DFT results

free-standing 2H-WSe2 monolayer with an adsorbed B atom was studied in HSE06 hybrid DFT (remark: the same atoms are lower as another defect; not checked against measurements), where its formation energy of the neutral defect relative to α-B equals 4.25 eV.

C interstitial inside the layer of free-standing monolayer 2H-MoS2 was studied in HSE06 hybrid DFT (remark: the same atoms are lower as another defect; not checked against measurements), where its formation energy when neutral (from graphite) equals 5.06 eV.

Nb on W's site beside an adatom of H in free-standing monolayer 2H-WS2 was studied in rev-vdW-DF2 (remark: the same atoms are lower as another defect; not checked against measurements), where its formation energy when neutral (from bcc Nb, H2 gas and bcc W) equals -0.16 eV.

Within HSE06 hybrid DFT, Os on Mo's site in free-standing monolayer 2H-MoTe2 (remark: a hybrid suits the metal reservoir poorly; a lower bound, as the guest's own compounds aren't counted; not checked against measurements) is found to have a zero-charge defect formation energy, molybdenum-rich growth conditions, bulk hcp Os as reference phase of 1.66 eV and a zero-charge defect formation energy, tellurium-rich growth conditions, bulk hcp Os as reference phase of 0.66 eV.

Within rev-vdW-DF2, (CH)_Se in free-standing monolayer 2H-MoSe2 (remark: a carrier spreads over the cell; not checked against measurements) is found to have a formation energy when neutral (from graphite, H2 gas and solid Se) of 2.27 eV.

Al on N's site in free-standing monolayer h-BN was studied in HSE06 hybrid DFT (remark: the same atoms are lower as another defect; depends on the cell's size; not checked against measurements), where its formation energy when neutral (from fcc Al and N2 gas) equals 9.24 eV.

Sb on In's site beside a vacancy of Se in free-standing monolayer InSe was studied in r²SCAN+rVV10 (remark: not checked against measurements), where its formation energy when neutral (from solid Sb, solid In and solid Se) equals 3.38 eV.

interstitial Fe inside the layer in free-standing monolayer 1T-SnS2 was studied in r²SCAN+rVV10 (remark: the same atoms are lower as another defect; not checked against measurements), where its ΔH_f(q = 0) vs bcc Fe equals 1.68 eV.